With r2SCAN, we obtain for a Ga atom (bonded to 4 O; 3.43 Å from the defect) at interstitial H (charge -1; as a hydroxyl; nearest metals Zn at 2.4 Å, Zn at 2.4 Å, Zn at 2.5 Å, Zn at 2.6 Å and Ga at 2.7 Å) in amorphous Ga-Zn oxide (Ga:Zn = 1:1) (remark: such values missed their lab check; a learned potential made the glass; metals trap two of the electrons; includes a lasting rearrangement of the glass) a C_Q(⁷¹Ga) of 34.5 MHz and an asymmetry ηQ of the quadrupole coupling tensor of 0.26. With r2SCAN with half a core hole, we obtain for an O atom (of a hydroxyl; neighbours Zn at 1.91 Å (which has 4 O), In at 2.30 Å (6 O); H at 0.976 Å; 0.98 Å from the defect) at interstitial H (charge +1; as a hydroxyl; nearest metals Zn at 2.4 Å, In at 2.6 Å, In at 2.8 Å, In at 2.9 Å and In at 3.0 Å) in amorphous In-Zn-O with In:Zn = 2:1 (remark: such values missed their lab check; a learned potential made the glass; the structure isn't a minimum in HSE06) an O K-edge absorption onset shift relative to the same atom without the defect of 2.08 eV and an E_centroid(with defect) − E_centroid(without defect) for the same atom's O K-edge absorption of 1.93 eV. With rev-vdW-DF2//r2SCAN+rVV10, we obtain for the etch step (*N)2(*NH)Si(SH) + HCl(g) → (*N)2(*NH)SiCl + H2S(g) (HCl replacing SH) on β-Si₃N₄(0001) with surface group densities of 6.0 nm⁻² for NH₂ and 6.0 nm⁻² for NH (simulation box with 1.50 nm² in-plane area) (remark: r2SCAN+rVV10 missed its lab check on barriers; a higher saddle may lie on the way; a lower path may exist; a proton is already shared or passed in the adsorbed state; the saddle may be that of another motion) an Ea (from the adsorbed state) of 2.06 eV. With PBEsol, we obtain for the band of the wag of CH2 bonded to two C (one mode per cell) at the reacting site after the step Si-H* + Si(nPr)Cl3 → Si-Si(nPr)Cl2* + HCl on Si(100)-(2×1), with one H on each dimer atom (1.2 nm² cell) (remark: not checked against measurements; the product may have lower forms) a surface-normal component of the infrared intensity per cell of 0.2 km/mol. Calculations on an O atom (bonded to 1 In, 1 Ga and 1 Zn; 3.16 Å from the defect) at an O vacancy holding one H (charge -1; as H on metal; the missing O was bonded to 2 In and 2 Zn; nearest metals In at 2.0 Å, Zn at 2.0 Å, In at 2.1 Å, Zn at 2.3 Å and Ga at 3.4 Å) in amorphous 2:1:2 indium-gallium-zinc oxide with LAK on r2SCAN geometries (remark: such values missed their lab check; a learned potential made the glass; it may ionize in a larger cell; metals trap two of the electrons, and in HSE06 such forms are almost never as stable as charge +1) yield a NQCC C_Q for ¹⁷O of 4.49 MHz. Calculations on an O vacancy with added H near the interface of HfO₂/SiO₂ on Si(001) (model 2) (in amorphous SiO₂, 0.8 Å from interface 1, where the upper (001) face of Si meets SiO₂) with HISS (remark: one site in one model; a metastable level in HSE06; the passivant doesn't stay bonded at the defect; includes a wider rearrangement of the stack; its depth differs with its charge; the same calculation in HSE06 missed its lab check) yield a trap energy ET − EV for the 0/-1 transition, referenced to the Si valence band of 0.60 eV. With TASK, we obtain for a •N≡Ga3 dangling bond with an added F, near the interface of SiO₂ on polar-face Al₀.₂₅Ga₀.₇₅N (depth 1.1 Å in the Al₀.₂₅Ga₀.₇₅N, N-polar (000-1) face against SiO₂, interface 2) (remark: one site in one model; shallow levels aren't counted; a lower structure may be missing; the passivant doesn't stay bonded at the defect; the defect moves or rebonds away from this site; a nearby site is lower; a lower state of another sort isn't counted) a preferred charge state in the p-type limit (Fermi level at the Al₀.₂₅Ga₀.₇₅N VBM) of 0.00 e and a stable charge state at the CBM of Al₀.₂₅Ga₀.₇₅N of -2 e. With r2SCAN, we obtain for Co at the Σ3 symmetric tilt boundary with (112) boundary plane and [1-10] tilt axis in fcc Ir (1 solute atom per 0.72 nm²) (remark: not checked against measurements) a surface binding energy of the solute relative to a substitutional site in bulk Ir, negative for binding, at the most stable site on either fracture surface of -0.37 eV. Calculations on a hydroxyl's H at interstitial H (charge -1; with two electrons trapped on metals) in amorphous In-Ga-Zn oxide (In:Ga:Zn = 2:1:1) with LAK on r2SCAN geometries (remark: such values missed their lab check, which had only other elements; a learned potential made the glass; most sites may ionize in a larger cell; some sites aren't minima in HSE06; most sites include a lasting rearrangement of the glass; most sites are probably less stable than at charge +1) yield a size of the quadrupole coupling C_Q of ²H (mean over the 4 sites where its O is bonded to 1 In, 1 Ga and 1 Zn) of 0.260 MHz and a site-averaged ²H NMR quadrupolar coupling magnitude C_Q (4 sites whose oxygen is bonded to 1 indium and 2 zinc neighbours) of 0.212 MHz. With r2SCAN on r2SCAN+rVV10 geometries, we obtain for an N atom (in C3H8N; bonded to 2 C, and to 2 Mo of the surface) of reacted Zr(NEtMe)4 (split into C9H24N3Zr (on Mo and O) and C3H8N (on Mo)) on O-covered Mo(110) (0.50 ML, threefold sites, 2×1) (coverage 0.55 × 10¹⁴ cm⁻²) (remark: other products may be lower) a Bader charge on N in the ground state of -1.19 e, a net Bader charge of the core-ionized nitrogen atom, core-hole charge included of -1.18 e and an increase in the adsorbate's Bader electron population with the core hole (an overestimate of the charge transfer) of 0.62. Calculations on gaseous Ru(acac)(CO) (name: (acetylacetonato)(carbonyl)ruthenium) with binary-encounter-Bethe (BEB) theory on Hartree-Fock orbitals with an ωB97M-V threshold (remark: not checked against measurements) yield a total ionisation cross section σ_ion for 8 eV electrons of 0.0702 Å², a total ionisation cross section σ_ion for 10 eV electrons of 0.554 Å² and a total ionisation cross section σ_ion for 12 eV electrons of 1.52 Å². With RPBE on r2SCAN+rVV10 geometries, we obtain for a short-circuited Pt(111)/Hf₀.₅Zr₀.₅O₂(111)/Pt(111) capacitor with the film in the ferroelectric Pca2_1 phase (6 cation planes thick, ordered alloy, fcc Pt strained to fit the film, abrupt single-domain model, polarization counted from cubic fluorite, with 1 O removed for each outermost cation at its top interface, at the top electrode) (remark: the same calculation in r2SCAN+rVV10 missed its lab check; an electrode reconstructed; includes any change in the interface's bonding) an n-type SBH difference between polarization states (away from minus toward the electrode) of 0.38 eV. With transition-state theory on ωB97M-V//r2SCAN+rVV10, we obtain for the reaction H2O → OH* + H* (dissociative adsorption) on bare GaAs(110) (1.35 nm² cell) (remark: r2SCAN+rVV10 missed its lab check on barriers) a base-10 logarithm of the per-site rate (s⁻¹, per free site) of barrier crossing from the gas at 1 Torr and 200 °C of -4.9, a base-10 logarithm of the per-site rate (s⁻¹, per free site) of barrier crossing from the gas at 1 Torr and 300 °C of -3.6, a base-10 logarithm of the per-site rate (s⁻¹, per free site) of barrier crossing from the gas at 1 Torr and 400 °C of -2.7, a log10 of the surface reaction rate constant in s⁻¹, starting from the adsorbed state, at 100 °C of -7.8, a log10 of the surface reaction rate constant in s⁻¹, starting from the adsorbed state, at 200 °C of -3.4 and a log10 of the surface reaction rate constant in s⁻¹, starting from the adsorbed state, at 300 °C of -0.6. Calculations on an O atom (bonded to 1 In, 1 Ga and 1 Zn; to 1 In, 2 Ga and 1 Zn without the defect; 3.39 Å from the defect) at interstitial H (charge -1; as H on metal; nearest metals Ga at 1.5 Å, Zn at 2.3 Å, Ga at 3.1 Å, Ga at 3.2 Å and Ga at 3.2 Å) in amorphous 1:2:1 indium-gallium-zinc oxide with r2SCAN (remark: such values missed their lab check; a learned potential made the glass; usually not the lowest form at this charge) yield a NQCC C_Q for ¹⁷O of 4.93 MHz and an asymmetry ηQ of the quadrupole coupling tensor of 0.52. With RPBE, we obtain for interfacial diffusion of Ta at the Mo(110)/TiN(111) coincidence interface with Ti-terminated TiN (14:13 coincidence cell, rotation angle 0.8°, TiN strained by 0.2% and -2.7%) (remark: the same calculation in r2SCAN missed its lab check; an idealized interface) an energy barrier for migration along [-111] of the pair formed by Ta on a Mo site and a Mo vacancy of 1.48 eV and an energy barrier for migration along [1-12] of the pair formed by Ta on a Mo site and a Mo vacancy of 1.48 eV. With RPBE//rev-vdW-DF2, we obtain for TaF₅ on Al-terminated Al₃Ta(110) with a preadsorbed CH₃CH(CH₂)CH₃ density of 3.6 × 10¹⁴ cm⁻² (slab area 1.4 × 10⁻¹⁴ cm² per cell) (remark: the same calculation in rev-vdW-DF2 missed its lab check on clean surfaces; the layer rearranges into a higher form than its reference, and a lower one may exist; an adsorbed state may be short-lived) an adsorption energy E_ads (negative = bound) of 0.91 eV and a ΔE_ads relative to the clean surface (positive = weaker adsorption) of 1.79 eV. With r2SCAN, we obtain for a (211)-oriented surface of cobalt aluminide (CoAl) in Pm-3m (Co site 0.13 Å under the highest surface atom, optimized 1×1 slab, 16.1 Å thick, cut between layers with spacing d = 1.15 Å, Co + Al termination at both top and bottom) an outward relaxation relative to the bulk-terminated position of -0.14 Å, a displacement parallel to the surface from the ideal bulk site of 0.11 Å, a Bader charge of -1.76 e and a nearest Co–Al separation of 2.298 Å. With r2SCAN+rVV10, we obtain for the band of the antisymmetric Si-O stretch of O bonded to two Si (one mode per cell) at the reacting site after the step O-H* + SiMe3(OEt) → O-SiMe2(OEt)* + CH4 on a-SiO₂ terminated by OH at an areal density of 4.1 nm⁻² (computational cell 1.5 nm² in area) (remark: such values missed their lab check in r2SCAN+rVV10; one small patch, and a learned potential made the glass; the product may have lower forms) a vibrational frequency in the harmonic approximation of 1120 1/cm and an ω_harm (D in place of H) of 1124 1/cm. Calculations on an O atom (bonded to 4 In at 2.15 to 2.28 Å) in amorphous 4:1:1 indium-gallium-zinc oxide (pristine, quenched model 7) with r2SCAN (remark: such values missed their lab check; a learned potential made the glass) yield a NQCC C_Q for ¹⁷O of -2.67 MHz and an asymmetry ηQ of the quadrupole coupling tensor of 0.26. With PBEsol, we obtain for the band of the symmetric Si-C stretch of CH3 bonded to Si (one mode per cell) at the reacting site after the step O-H* + SiMe3(NMe2) → O-SiMe3* + HNMe2 on (001) facet of monoclinic ZrO₂ hydroxylated to 7.5 bridging OH sites per nm² (computational cell 1.1 nm² in area) (remark: such values missed their lab check in r2SCAN+rVV10; the product may have lower forms) a vibrational frequency in the harmonic approximation of 609 1/cm. With r2SCAN, we obtain for an O atom (bonded to 4 In at 2.12 to 2.25 Å) in amorphous In-Ga-O with In:Ga = 2:1 (pristine, quenched model 3) (remark: such values missed their lab check; a learned potential made the glass; the sign means little, as η is near 1) a NQCC C_Q for ¹⁷O of 2.70 MHz and an asymmetry ηQ of the quadrupole coupling tensor of 0.95. With r2SCAN on HSE06 geometries, we obtain for a nearest-neighbor F_O–Vac_O pair in zirconium orthosilicate (ZrSiO₄) in I4₁/amd (charge -2, spin 1/2, about Cs symmetry, nucleus: O with 1 Si at 1.63 Å and 2 Zr at 2.06 to 2.34 Å, 2.34 Å from the atom with the most spin, mean of 2 alike) a ¹⁷O quadrupole coupling constant of -3.23 MHz and a site spin magnetisation (Voronoi-cell integration) of 0.020 electrons. With LAK on r2SCAN geometries, we obtain for an In atom (bonded to 5 O; 2.56 Å from the defect) at interstitial H (charge +1; as a hydroxyl; nearest metals Zn at 2.5 Å, Zn at 2.5 Å, In at 2.6 Å, Zn at 2.9 Å and Zn at 2.9 Å) in amorphous In-Zn oxide (In:Zn = 1:1) (remark: such values missed their lab check, which had only other elements; a learned potential made the glass; the sign means little, as η is near 1) a C_Q(¹¹⁵In) of -235 MHz. Calculations on an adjacent Nb-on-W and P-on-S substitution pair in suspended monolayer 2H-WS₂ with HSE06 yield a stable defect charge q (EF = midgap) of -1 e, a highest accessible stable charge state q of 0.00 e and a q_min (stable charge states) of -2 e. With r2SCAN-D4//ωB97X-D3(BJ), we obtain for the gas-phase proton-transfer reaction Ga(CH₃)₃ + CH₃CH₂OH → Ga(CH₃CH₂O)(CH₃)₂ + CH₄ (remark: the same calculation in ωB97M-V missed its lab check on activation energies) an enthalpy of activation at 298 K (singlet pathway, from separated reactants) of 10.4 kJ/mol. With PBE0-D3(BJ)/SMD//B3LYP-D4, we obtain for the wet-etch step in which aqueous F⁻ breaks the Si-Ge bond of the SiGe cluster model SiHF₂-GeH₃ (associative attack at 1 molar etchant, with 3 more water molecules included explicitly) (remark: this method missed its lab check; the change with temperature is unreliable; ωB97M-V's barriers for Ge and SiGe are far above those from measured etch rates) a log10 of the Eyring rate constant per bond (s⁻¹) at 80 °C and 1 M etchant of 5.3. With TASK, we obtain for interstitial H near the interface of SiO2 on relaxed Si0.25Ge0.75(001) (d = 2.8 Å from interface 2 into a-SiO₂, bonding: 1 Ge (q = +1), 1 H (q = -1)) (remark: one site in one model; shallow levels aren't counted; the defect moves or rebonds away from this site) a preferred charge state in the p-type limit (Fermi level at the Si₀.₂₅Ge₀.₇₅ VBM) of 0.00 e and a stable charge state at the CBM of Si₀.₂₅Ge₀.₇₅ of -1 e. With PBEsol on r2SCAN geometries, we obtain for an extra Ni atom in borosilicate glass with four B to 15 Si (charge q = -1, EF − E_VBM = Eg/2, mean of the per-cell minimum-energy sites) (remark: not checked against measurements; the glass is a bond-switching model) a solution energy with respect to elemental bulk Ni of 4.58 eV and a solution energy (atomic Ni reference) of -0.88 eV. With rev-vdW-DF2//r2SCAN+rVV10, we obtain for the reaction Al(TMEDA)* + 3 F* → Al vacancy + AlF3(TMEDA)(g) (TMEDA = tetramethylethylenediamine) at a top Al atom (originally bonded to 5 F) on amorphous AlF3 (1.39 nm² cell) (remark: not checked against measurements; a state may be metastable; one site of one small amorphous model) an E_des of the etch product of 3.58 eV. With collision theory for hard spheres 5 Å across, we obtain for the gas-phase abstraction Hf(N(CH3)2)3Cp + OH → Hf(CH3NCH2)(N(CH3)2)2Cp + H2O (remark: not checked against measurements; no saddle was found, and the real rate may be far lower) an upper-bound log₁₀[k∞(100 °C)/(cm³ molec⁻¹ s⁻¹)] of -9.3, an upper-bound log₁₀[k∞(200 °C)/(cm³ molec⁻¹ s⁻¹)] of -9.2, an upper-bound log₁₀[k∞(300 °C)/(cm³ molec⁻¹ s⁻¹)] of -9.2 and an upper-bound log₁₀[k∞(400 °C)/(cm³ molec⁻¹ s⁻¹)] of -9.1. Calculations on an O atom (bonded to 1 In and 2 Ga; 2.34 Å from the defect) at interstitial H (charge +1; as a hydroxyl; nearest metals Ga at 2.4 Å, Ga at 2.5 Å, Ga at 2.6 Å, Ga at 3.0 Å and Ga at 3.4 Å) in amorphous In-Ga-O with In:Ga = 1:5 with r2SCAN (remark: such values missed their lab check; a learned potential made the glass) yield a NQCC C_Q for ¹⁷O of 6.11 MHz and an asymmetry ηQ of the quadrupole coupling tensor of 0.13. With r2SCAN, we obtain for a nearest-neighbor Al_Sc–Hᵢ pair in cubic scandia in Ia-3 (charge +1, C1 symmetry, atom: the defect's Al, with 6 O as neighbours) an on-site IFC along the stiffest principal axis (rest of the lattice fixed) of 16.8 eV/Å², an on-site IFC (intermediate axis, other atoms fixed) of 15.1 eV/Å² and an on-site force constant along the softest direction (all other atoms fixed) of 11.6 eV/Å².